DFT results

## TlPb2CeBr8 (P2/m)
DFT-HSE06 results
maximum magnitude of the atomic-sphere moment μ(Ce): 0.99 μB